Compound  Case  Method  Remark  a_iso(¹¹⁹Sn) [MHz]  Anisotropic part (A∥ − a)/2 of the ¹¹⁹Sn hyperfine interaction [MHz]
rutile SnO2  calcium replacing tin (CaSn), charge +1, spin 3/2, about Cs symmetry, nucleus: Sn with 6 O at 1.97 to 2.14 Å, 2.14 Å from the atom with the most spin  DD-PBE0 on HSE06 geometries  the ground state is unsure; the isotropic part lacks core polarization  37.2  1.83